Relaxed structures from a DFT study of a free-standing 0.57 nm thick (001) film of TaP (I41md); 4 atomic layers, unlike faces with the top one Ta-terminated, with 9 N atoms/nm² adsorbed in an ordered layer on the top face

They can include metastable forms, forms that only their symmetry keeps from distorting, and reference structures, such as a clean host or a free molecule. Many lattices were held, and may come from another functional.

A film (1 N, 2 P and 2 Ta atoms), relaxed in PBEsol:
5
Lattice="3.3248 0 0 0 3.3248 0 0 0 18.8" pbc="T T F"
P 3.186 1.667 7.415
Ta 1.49 0.005 8.401
P 2.011 1.668 10.183
Ta 0.352 0.006 11.311
N 0.805 1.669 12.224

A film (1 N, 2 P and 2 Ta atoms), relaxed in PBEsol:
5
Lattice="3.3248 0 0 0 3.3248 0 0 0 18.8" pbc="T T F"
P 0.017 1.834 7.447
Ta 1.68 0.172 8.344
P 1.68 1.834 10.187
Ta 0.017 0.172 11.311
N 1.68 0.172 12.339

A film (1 N, 2 P and 2 Ta atoms), relaxed in r2SCAN:
5
Lattice="3.3248 0 0 0 3.3248 0 0 0 18.8" pbc="T T F"
P 0.017 1.834 7.387
Ta 1.68 0.172 8.323
P 1.68 1.834 10.18
Ta 0.017 0.172 11.354
N 1.68 0.172 12.384
